First-principles data

At the r²SCAN-L level, orthorhombic Ag2AlBaSe4 (space group I222) shows a V/N of 26 Å³/atom.